Simulation summary

2H-WSe₂ (P63/mmc) substitutionally doped with iron to 6.7×10²⁰ cm⁻³ (4.17% of the tungsten sites), layered bulk crystal, neutral dopants repeated periodically, lattice constants of the undoped crystal (r2SCAN+rVV10), site symmetry -6m2, SOC excluded
functional: TASK on r2SCAN+rVV10 geometries
remark: not checked against measurements; another form is close in energy, and other methods may prefer it
energy of the electron valley a fraction 0.25 from K toward H, referenced to the CBM, undoped host: 0.097 eV
depth of the K hole valley below the top of the valence band in the undoped host: 0.222 eV